According to r2SCAN+rVV10, tetragonal TlInSe2 (I4/mcm) has a lattice thermal conductivity along a at 300 K by the Boltzmann equation in r2SCAN of 0.40 W/(m K), a lattice thermal conductivity along b at 300 K by the Boltzmann equation in r2SCAN of 0.40 W/(m K), a lattice thermal conductivity along c at 300 K by the Boltzmann equation in r2SCAN of 1.49 W/(m K), a free path beyond which half of the heat is carried at 300 K by the Boltzmann equation in r2SCAN of 4.1 nm, a mean lattice thermal conductivity with one isotope of each element at 300 K by the Boltzmann equation in r2SCAN of 0.77 W/(m K) and a share of the heat-carrying phonons' scattering that is by four-phonon collisions at 300 K by the Boltzmann equation in r2SCAN of 32.0 %.
At the r2SCAN+rVV10 level, Ca2GdO3 (P-3m1) (remark: without scattering by electrons or spins; metallic, and in good metals electrons carry most of the heat; the lattice part leaves out scattering by electrons, so may be too high) shows a lattice thermal conductivity along a at 300 K by the Boltzmann equation in r2SCAN of 14.52 W/(m K), a lattice thermal conductivity along b at 300 K by the Boltzmann equation in r2SCAN of 14.52 W/(m K), a lattice thermal conductivity along c at 300 K by the Boltzmann equation in r2SCAN of 8.42 W/(m K), a mean lattice thermal conductivity with one isotope of each element at 300 K by the Boltzmann equation in r2SCAN of 12.82 W/(m K) and a lattice thermal conductivity in its best direction at 300 K by the Boltzmann equation in r2SCAN of 14.52 W/(m K).
At the DFT (r2SCAN) level, ilmenite-type zinc metagermanate shows a lattice thermal conductivity along a at 300 K by the Boltzmann equation in r2SCAN of 10.81 W/(m K), a lattice thermal conductivity along b at 300 K by the Boltzmann equation in r2SCAN of 10.81 W/(m K), a lattice thermal conductivity along c at 300 K by the Boltzmann equation in r2SCAN of 7.21 W/(m K), a free path beyond which half of the heat is carried at 300 K by the Boltzmann equation in r2SCAN of 46.8 nm, a mean lattice thermal conductivity with one isotope of each element at 300 K by the Boltzmann equation in r2SCAN of 9.78 W/(m K) and a share of the heat-carrying phonons' scattering that is by four-phonon collisions at 300 K by the Boltzmann equation in r2SCAN of 9.0 %.
According to DFT (r2SCAN), Mg3CdSe4 (P-43m) has a lattice thermal conductivity along a at 300 K by the Boltzmann equation in r2SCAN of 9.35 W/(m K), a lattice thermal conductivity along b at 300 K by the Boltzmann equation in r2SCAN of 9.35 W/(m K), a lattice thermal conductivity along c at 300 K by the Boltzmann equation in r2SCAN of 9.35 W/(m K), a free path beyond which half of the heat is carried at 300 K by the Boltzmann equation in r2SCAN of 105.2 nm, a mean lattice thermal conductivity with one isotope of each element at 300 K by the Boltzmann equation in r2SCAN of 9.79 W/(m K) and a share of the heat-carrying phonons' scattering that is by four-phonon collisions at 300 K by the Boltzmann equation in r2SCAN of 15.6 %.
According to r2SCAN+rVV10, BiSbTe3 (P2/m) has a lattice thermal conductivity along a at 300 K by the Boltzmann equation in r2SCAN of 1.87 W/(m K), a lattice thermal conductivity along b at 300 K by the Boltzmann equation in r2SCAN of 1.77 W/(m K), a lattice thermal conductivity along c at 300 K by the Boltzmann equation in r2SCAN of 0.59 W/(m K), a free path beyond which half of the heat is carried at 300 K by the Boltzmann equation in r2SCAN of 31.0 nm, a mean lattice thermal conductivity with one isotope of each element at 300 K by the Boltzmann equation in r2SCAN of 1.39 W/(m K) and a share of the heat-carrying phonons' scattering that is by four-phonon collisions at 300 K by the Boltzmann equation in r2SCAN of 7.5 %. In the lab, BiSbTe3 (R-3m) shows a thermal conductivity of 0.6 W/(m K) (single crystal, in the basal plane, 298 K, lattice part, p-type) and a thermal conductivity of 1 W/(m K) (lattice part, p-type).
According to DFT (r2SCAN), Re4As6Se3 (R3m) (remark: without scattering by electrons) has a lattice thermal conductivity along a at 300 K by the Boltzmann equation in r2SCAN of 12.60 W/(m K), a lattice thermal conductivity along b at 300 K by the Boltzmann equation in r2SCAN of 12.60 W/(m K), a lattice thermal conductivity along c at 300 K by the Boltzmann equation in r2SCAN of 13.00 W/(m K), a mean lattice thermal conductivity with one isotope of each element at 300 K by the Boltzmann equation in r2SCAN of 12.87 W/(m K) and a lattice thermal conductivity in its best direction at 300 K by the Boltzmann equation in r2SCAN of 13.00 W/(m K).
According to r2SCAN+rVV10, AgIn2AsS2 (I-4m2) has a lattice thermal conductivity along a at 300 K by the Boltzmann equation in r2SCAN of 1.80 W/(m K), a lattice thermal conductivity along b at 300 K by the Boltzmann equation in r2SCAN of 1.80 W/(m K), a lattice thermal conductivity along c at 300 K by the Boltzmann equation in r2SCAN of 0.67 W/(m K), a free path beyond which half of the heat is carried at 300 K by the Boltzmann equation in r2SCAN of 8.9 nm, a mean lattice thermal conductivity with one isotope of each element at 300 K by the Boltzmann equation in r2SCAN of 1.43 W/(m K) and a share of the heat-carrying phonons' scattering that is by four-phonon collisions at 300 K by the Boltzmann equation in r2SCAN of 36.6 %.
At the r2SCAN+rVV10 level, MgGaAlTe4 (I-4) shows a lattice thermal conductivity along a at 300 K by the Boltzmann equation in r2SCAN of 4.25 W/(m K), a lattice thermal conductivity along b at 300 K by the Boltzmann equation in r2SCAN of 4.25 W/(m K), a lattice thermal conductivity along c at 300 K by the Boltzmann equation in r2SCAN of 5.71 W/(m K), a free path beyond which half of the heat is carried at 300 K by the Boltzmann equation in r2SCAN of 82.5 nm, a mean lattice thermal conductivity with one isotope of each element at 300 K by the Boltzmann equation in r2SCAN of 4.85 W/(m K) and a share of the heat-carrying phonons' scattering that is by four-phonon collisions at 300 K by the Boltzmann equation in r2SCAN of 9.0 %.
According to DFT (r2SCAN), ScIn3S6 (R3) has a lattice thermal conductivity along a at 300 K by the Boltzmann equation in r2SCAN of 2.60 W/(m K), a lattice thermal conductivity along b at 300 K by the Boltzmann equation in r2SCAN of 2.60 W/(m K), a lattice thermal conductivity along c at 300 K by the Boltzmann equation in r2SCAN of 3.10 W/(m K), a free path beyond which half of the heat is carried at 300 K by the Boltzmann equation in r2SCAN of 55.6 nm, a mean lattice thermal conductivity with one isotope of each element at 300 K by the Boltzmann equation in r2SCAN of 2.77 W/(m K) and a share of the heat-carrying phonons' scattering that is by four-phonon collisions at 300 K by the Boltzmann equation in r2SCAN of 6.9 %.
According to DFT (r2SCAN), double perovskite Sr2LuBiO6 has a lattice thermal conductivity along a at 300 K by the Boltzmann equation in r2SCAN of 3.79 W/(m K), a lattice thermal conductivity along b at 300 K by the Boltzmann equation in r2SCAN of 3.69 W/(m K), a lattice thermal conductivity along c at 300 K by the Boltzmann equation in r2SCAN of 3.83 W/(m K), a free path beyond which half of the heat is carried at 300 K by the Boltzmann equation in r2SCAN of 38.2 nm, a mean lattice thermal conductivity with one isotope of each element at 300 K by the Boltzmann equation in r2SCAN of 3.81 W/(m K) and a share of the heat-carrying phonons' scattering that is by four-phonon collisions at 300 K by the Boltzmann equation in r2SCAN of 9.6 %.
At the DFT (r2SCAN) level, KCuScTe3 (Cmcm) (remark: without scattering by electrons; metallic, and in good metals electrons carry most of the heat; the lattice part leaves out scattering by electrons, so may be too high) shows a lattice thermal conductivity along a at 300 K by the Boltzmann equation in r2SCAN of 1.78 W/(m K), a lattice thermal conductivity along b at 300 K by the Boltzmann equation in r2SCAN of 0.32 W/(m K), a lattice thermal conductivity along c at 300 K by the Boltzmann equation in r2SCAN of 0.95 W/(m K), a mean lattice thermal conductivity with one isotope of each element at 300 K by the Boltzmann equation in r2SCAN of 1.02 W/(m K) and a lattice thermal conductivity in its best direction at 300 K by the Boltzmann equation in r2SCAN of 1.78 W/(m K).
At the DFT (r2SCAN) level, perovskite calcium stannate shows a lattice thermal conductivity along a at 300 K by the Boltzmann equation in r2SCAN of 6.58 W/(m K), a lattice thermal conductivity along b at 300 K by the Boltzmann equation in r2SCAN of 7.06 W/(m K), a lattice thermal conductivity along c at 300 K by the Boltzmann equation in r2SCAN of 6.94 W/(m K), a free path beyond which half of the heat is carried at 300 K by the Boltzmann equation in r2SCAN of 33.8 nm, a mean lattice thermal conductivity with one isotope of each element at 300 K by the Boltzmann equation in r2SCAN of 6.93 W/(m K) and a share of the heat-carrying phonons' scattering that is by four-phonon collisions at 300 K by the Boltzmann equation in r2SCAN of 13.0 %. In the lab, it shows a thermal conductivity of 0.0327 W/(cm K) (318.7 K, specimen density 5.08 g/cm3, 0.57% water absorption) and a thermal conductivity of 0.0327 W/(cm K) (ceramic, 318.7 K, sample density 5.08 g/cm3, water absorption 0.57%, longitudinal heat flow).
According to r2SCAN+rVV10, Ga4SbP3 (Amm2) has a lattice thermal conductivity along a at 300 K by the Boltzmann equation in r2SCAN of 33.24 W/(m K), a lattice thermal conductivity along b at 300 K by the Boltzmann equation in r2SCAN of 26.48 W/(m K), a lattice thermal conductivity along c at 300 K by the Boltzmann equation in r2SCAN of 24.95 W/(m K), a free path beyond which half of the heat is carried at 300 K by the Boltzmann equation in r2SCAN of 225.5 nm, a mean lattice thermal conductivity with one isotope of each element at 300 K by the Boltzmann equation in r2SCAN of 29.24 W/(m K) and a share of the heat-carrying phonons' scattering that is by four-phonon collisions at 300 K by the Boltzmann equation in r2SCAN of 12.0 %.
According to r2SCAN+rVV10, Mg2ZnSeS2 (Cmc2_1) has a lattice thermal conductivity along a at 300 K by the Boltzmann equation in r2SCAN of 10.15 W/(m K), a lattice thermal conductivity along b at 300 K by the Boltzmann equation in r2SCAN of 10.66 W/(m K), a lattice thermal conductivity along c at 300 K by the Boltzmann equation in r2SCAN of 12.52 W/(m K), a free path beyond which half of the heat is carried at 300 K by the Boltzmann equation in r2SCAN of 118.5 nm, a mean lattice thermal conductivity with one isotope of each element at 300 K by the Boltzmann equation in r2SCAN of 11.50 W/(m K) and a share of the heat-carrying phonons' scattering that is by four-phonon collisions at 300 K by the Boltzmann equation in r2SCAN of 9.6 %.
At the DFT (r2SCAN) level, Li8GeO6 (P6_3cm) shows a lattice thermal conductivity along a at 300 K by the Boltzmann equation in r2SCAN of 7.63 W/(m K), a lattice thermal conductivity along b at 300 K by the Boltzmann equation in r2SCAN of 7.63 W/(m K), a lattice thermal conductivity along c at 300 K by the Boltzmann equation in r2SCAN of 7.23 W/(m K), a free path beyond which half of the heat is carried at 300 K by the Boltzmann equation in r2SCAN of 36.7 nm, a mean lattice thermal conductivity with one isotope of each element at 300 K by the Boltzmann equation in r2SCAN of 7.67 W/(m K) and a share of the heat-carrying phonons' scattering that is by four-phonon collisions at 300 K by the Boltzmann equation in r2SCAN of 5.0 %.
According to DFT (r2SCAN), SrCa2O3 (P-3m1) has a lattice thermal conductivity along a at 300 K by the Boltzmann equation in r2SCAN of 9.52 W/(m K), a lattice thermal conductivity along b at 300 K by the Boltzmann equation in r2SCAN of 9.52 W/(m K), a lattice thermal conductivity along c at 300 K by the Boltzmann equation in r2SCAN of 8.28 W/(m K), a free path beyond which half of the heat is carried at 300 K by the Boltzmann equation in r2SCAN of 31.9 nm, a mean lattice thermal conductivity with one isotope of each element at 300 K by the Boltzmann equation in r2SCAN of 9.19 W/(m K) and a share of the heat-carrying phonons' scattering that is by four-phonon collisions at 300 K by the Boltzmann equation in r2SCAN of 6.5 %.
At the DFT (r2SCAN) level, BaLa2ZnS5 (I4/mcm) shows a lattice thermal conductivity along a at 300 K by the Boltzmann equation in r2SCAN of 1.38 W/(m K), a lattice thermal conductivity along b at 300 K by the Boltzmann equation in r2SCAN of 1.38 W/(m K), a lattice thermal conductivity along c at 300 K by the Boltzmann equation in r2SCAN of 1.40 W/(m K), a free path beyond which half of the heat is carried at 300 K by the Boltzmann equation in r2SCAN of 17.4 nm, a mean lattice thermal conductivity with one isotope of each element at 300 K by the Boltzmann equation in r2SCAN of 1.39 W/(m K) and a share of the heat-carrying phonons' scattering that is by four-phonon collisions at 300 K by the Boltzmann equation in r2SCAN of 8.8 %.
According to DFT (r2SCAN), CuMnGaSe3 (Cm) (remark: without scattering by spins) has a lattice thermal conductivity along a at 300 K by the Boltzmann equation in r2SCAN of 5.04 W/(m K), a lattice thermal conductivity along b at 300 K by the Boltzmann equation in r2SCAN of 6.28 W/(m K), a lattice thermal conductivity along c at 300 K by the Boltzmann equation in r2SCAN of 5.18 W/(m K), a mean lattice thermal conductivity with one isotope of each element at 300 K by the Boltzmann equation in r2SCAN of 5.60 W/(m K) and a lattice thermal conductivity in its best direction at 300 K by the Boltzmann equation in r2SCAN of 6.28 W/(m K).
According to r2SCAN+rVV10, chalcopyrite ZnGeSb2 (I-42d) has a lattice thermal conductivity along a at 300 K by the Boltzmann equation in r2SCAN of 16.96 W/(m K), a lattice thermal conductivity along b at 300 K by the Boltzmann equation in r2SCAN of 16.96 W/(m K), a lattice thermal conductivity along c at 300 K by the Boltzmann equation in r2SCAN of 16.27 W/(m K), a free path beyond which half of the heat is carried at 300 K by the Boltzmann equation in r2SCAN of 234.4 nm, a mean lattice thermal conductivity with one isotope of each element at 300 K by the Boltzmann equation in r2SCAN of 17.15 W/(m K) and a share of the heat-carrying phonons' scattering that is by four-phonon collisions in r2SCAN with dispersion forces at 300 K of 14.3 %.
According to DFT (r2SCAN), BaMg2(AsO4)2 (R-3) has a lattice thermal conductivity along a at 300 K by the Boltzmann equation in r2SCAN of 4.25 W/(m K), a lattice thermal conductivity along b at 300 K by the Boltzmann equation in r2SCAN of 4.25 W/(m K), a lattice thermal conductivity along c at 300 K by the Boltzmann equation in r2SCAN of 1.66 W/(m K), a free path beyond which half of the heat is carried at 300 K by the Boltzmann equation in r2SCAN of 11.7 nm, a mean lattice thermal conductivity with one isotope of each element at 300 K by the Boltzmann equation in r2SCAN of 3.41 W/(m K) and a share of the heat-carrying phonons' scattering that is by four-phonon collisions at 300 K by the Boltzmann equation in r2SCAN of 9.3 %.
At the DFT (r2SCAN) level, La2SiP (Cmcm) (remark: without scattering by electrons; metallic, and in good metals electrons carry most of the heat; the lattice part leaves out scattering by electrons, so may be too high) shows a lattice thermal conductivity along a at 300 K by the Boltzmann equation in r2SCAN of 12.35 W/(m K), a lattice thermal conductivity along b at 300 K by the Boltzmann equation in r2SCAN of 4.01 W/(m K), a lattice thermal conductivity along c at 300 K by the Boltzmann equation in r2SCAN of 11.38 W/(m K), a mean lattice thermal conductivity with one isotope of each element at 300 K by the Boltzmann equation in r2SCAN of 9.26 W/(m K) and a lattice thermal conductivity in its best direction at 300 K by the Boltzmann equation in r2SCAN of 12.35 W/(m K).
At the DFT (r2SCAN) level, NaBC (P6_3/mmc) shows a lattice thermal conductivity along a at 300 K by the Boltzmann equation in r2SCAN of 114.59 W/(m K), a lattice thermal conductivity along b at 300 K by the Boltzmann equation in r2SCAN of 114.59 W/(m K), a lattice thermal conductivity along c at 300 K by the Boltzmann equation in r2SCAN of 26.53 W/(m K), a free path beyond which half of the heat is carried at 300 K by the Boltzmann equation in r2SCAN of 52.2 nm, a mean lattice thermal conductivity with one isotope of each element at 300 K by the Boltzmann equation in r2SCAN of 95.36 W/(m K) and a share of the heat-carrying phonons' scattering that is by four-phonon collisions at 300 K by the Boltzmann equation in r2SCAN of 10.0 %.
According to DFT (r2SCAN), RaCa2O3 (P-3m1) has a lattice thermal conductivity along a at 300 K by the Boltzmann equation in r2SCAN of 3.21 W/(m K), a lattice thermal conductivity along b at 300 K by the Boltzmann equation in r2SCAN of 3.21 W/(m K), a lattice thermal conductivity along c at 300 K by the Boltzmann equation in r2SCAN of 2.34 W/(m K), a free path beyond which half of the heat is carried at 300 K by the Boltzmann equation in r2SCAN of 7.4 nm, a mean lattice thermal conductivity with one isotope of each element at 300 K by the Boltzmann equation in r2SCAN of 2.92 W/(m K) and a share of the heat-carrying phonons' scattering that is by four-phonon collisions at 300 K by the Boltzmann equation in r2SCAN of 10.4 %.
At the DFT (r2SCAN) level, Sc3InS6 (R3) shows a lattice thermal conductivity along a at 300 K by the Boltzmann equation in r2SCAN of 2.73 W/(m K), a lattice thermal conductivity along b at 300 K by the Boltzmann equation in r2SCAN of 2.73 W/(m K), a lattice thermal conductivity along c at 300 K by the Boltzmann equation in r2SCAN of 3.12 W/(m K), a free path beyond which half of the heat is carried at 300 K by the Boltzmann equation in r2SCAN of 46.7 nm, a mean lattice thermal conductivity with one isotope of each element at 300 K by the Boltzmann equation in r2SCAN of 2.87 W/(m K) and a share of the heat-carrying phonons' scattering that is by four-phonon collisions at 300 K by the Boltzmann equation in r2SCAN of 6.4 %.
According to DFT (r2SCAN), CaBiO3 (R3) has a lattice thermal conductivity along a at 300 K by the Boltzmann equation in r2SCAN of 3.81 W/(m K), a lattice thermal conductivity along b at 300 K by the Boltzmann equation in r2SCAN of 3.81 W/(m K), a lattice thermal conductivity along c at 300 K by the Boltzmann equation in r2SCAN of 3.31 W/(m K), a free path beyond which half of the heat is carried at 300 K by the Boltzmann equation in r2SCAN of 54.0 nm, a mean lattice thermal conductivity with one isotope of each element at 300 K by the Boltzmann equation in r2SCAN of 3.65 W/(m K) and a share of the heat-carrying phonons' scattering that is by four-phonon collisions at 300 K by the Boltzmann equation in r2SCAN of 7.0 %.
At the DFT (r2SCAN) level, RuSi2 (Cmce) shows a lattice thermal conductivity along a at 300 K by the Boltzmann equation in r2SCAN of 21.38 W/(m K), a lattice thermal conductivity along b at 300 K by the Boltzmann equation in r2SCAN of 19.62 W/(m K), a lattice thermal conductivity along c at 300 K by the Boltzmann equation in r2SCAN of 18.79 W/(m K), a free path beyond which half of the heat is carried at 300 K by the Boltzmann equation in r2SCAN of 65.1 nm, a mean lattice thermal conductivity with one isotope of each element at 300 K by the Boltzmann equation in r2SCAN of 21.02 W/(m K) and a share of the heat-carrying phonons' scattering that is by four-phonon collisions at 300 K by the Boltzmann equation in r2SCAN of 1.7 %.
At the DFT (r2SCAN) level, Bi6MoO12 (R-3) shows a lattice thermal conductivity along a at 300 K by the Boltzmann equation in r2SCAN of 1.08 W/(m K), a lattice thermal conductivity along b at 300 K by the Boltzmann equation in r2SCAN of 1.08 W/(m K), a lattice thermal conductivity along c at 300 K by the Boltzmann equation in r2SCAN of 1.55 W/(m K), a free path beyond which half of the heat is carried at 300 K by the Boltzmann equation in r2SCAN of 6.7 nm, a mean lattice thermal conductivity with one isotope of each element at 300 K by the Boltzmann equation in r2SCAN of 1.24 W/(m K) and a share of the heat-carrying phonons' scattering that is by four-phonon collisions at 300 K by the Boltzmann equation in r2SCAN of 20.9 %.
According to DFT (r2SCAN), Ra4OF6 (P4_2/nmc) has a lattice thermal conductivity along a at 300 K by the Boltzmann equation in r2SCAN of 3.99 W/(m K), a lattice thermal conductivity along b at 300 K by the Boltzmann equation in r2SCAN of 3.99 W/(m K), a lattice thermal conductivity along c at 300 K by the Boltzmann equation in r2SCAN of 3.44 W/(m K), a free path beyond which half of the heat is carried at 300 K by the Boltzmann equation in r2SCAN of 56.0 nm, a mean lattice thermal conductivity with one isotope of each element at 300 K by the Boltzmann equation in r2SCAN of 3.81 W/(m K) and a share of the heat-carrying phonons' scattering that is by four-phonon collisions at 300 K by the Boltzmann equation in r2SCAN of 7.7 %.
According to r2SCAN+rVV10, BaP2 (P2_1/c) has a lattice thermal conductivity along a at 300 K by the Boltzmann equation in r2SCAN of 0.84 W/(m K), a lattice thermal conductivity along b at 300 K by the Boltzmann equation in r2SCAN of 0.76 W/(m K), a lattice thermal conductivity along c at 300 K by the Boltzmann equation in r2SCAN of 0.83 W/(m K), a free path beyond which half of the heat is carried at 300 K by the Boltzmann equation in r2SCAN of 7.5 nm, a mean lattice thermal conductivity with one isotope of each element at 300 K by the Boltzmann equation in r2SCAN of 0.80 W/(m K) and a share of the heat-carrying phonons' scattering that is by four-phonon collisions at 300 K by the Boltzmann equation in r2SCAN of 10.5 %.
At the DFT (r2SCAN) level, chalcopyrite MgSiAs2 (I-42d) shows a lattice thermal conductivity along a at 300 K by the Boltzmann equation in r2SCAN of 21.06 W/(m K), a lattice thermal conductivity along b at 300 K by the Boltzmann equation in r2SCAN of 21.06 W/(m K), a lattice thermal conductivity along c at 300 K by the Boltzmann equation in r2SCAN of 21.37 W/(m K), a free path beyond which half of the heat is carried at 300 K by the Boltzmann equation in r2SCAN of 233.7 nm, a mean lattice thermal conductivity with one isotope of each element at 300 K by the Boltzmann equation in r2SCAN of 21.40 W/(m K) and a share of the heat-carrying phonons' scattering that is by four-phonon collisions in r2SCAN at 300 K of 10.3 %.
According to DFT (r2SCAN), rubidium germanide (RbGe) (I4_1/acd) has a lattice thermal conductivity along a at 300 K by the Boltzmann equation in r2SCAN of 0.40 W/(m K), a lattice thermal conductivity along b at 300 K by the Boltzmann equation in r2SCAN of 0.40 W/(m K), a lattice thermal conductivity along c at 300 K by the Boltzmann equation in r2SCAN of 0.35 W/(m K), a free path beyond which half of the heat is carried at 300 K by the Boltzmann equation in r2SCAN of 10.0 nm, a mean lattice thermal conductivity with one isotope of each element at 300 K by the Boltzmann equation in r2SCAN of 0.38 W/(m K) and a share of the heat-carrying phonons' scattering that is by four-phonon collisions at 300 K by the Boltzmann equation in r2SCAN of 11.3 %.
According to DFT (r2SCAN), LiIn5O8 (F-43m) has a lattice thermal conductivity along a at 300 K by the Boltzmann equation in r2SCAN of 11.72 W/(m K), a lattice thermal conductivity along b at 300 K by the Boltzmann equation in r2SCAN of 11.72 W/(m K), a lattice thermal conductivity along c at 300 K by the Boltzmann equation in r2SCAN of 11.72 W/(m K), a free path beyond which half of the heat is carried at 300 K by the Boltzmann equation in r2SCAN of 113.5 nm, a mean lattice thermal conductivity with one isotope of each element at 300 K by the Boltzmann equation in r2SCAN of 11.76 W/(m K) and a share of the heat-carrying phonons' scattering that is by four-phonon collisions at 300 K by the Boltzmann equation in r2SCAN of 4.7 %.